Calculated properties

Compound; Case; Method; Remark; Quadrupole coupling C_Q of ²H [MHz]; Field-gradient asymmetry η
amorphous InGaZnO4 (cooled at 270 K/ps); "H atom (neighbours Ga at 1.59 Å (which has 4 O); nearest O at 2.49 and 2.60 Å) at an O vacancy holding one H (charge -1; as H on metal; the missing O was bonded to 2 In and 2 Ga; nearest metals Ga at 1.8 Å, Ga at 2.3 Å, In at 2.5 Å, Zn at 3.4 Å and In at 3.5 Å)"; r2SCAN; "such values missed their lab check, which had only other elements; a learned potential made the glass; the structure isn't a minimum in HSE06; it may ionize in a larger cell; metals trap two of the electrons, and in HSE06 such forms are almost never as stable as charge +1; includes a lasting rearrangement of the glass"; 0.060; 0.15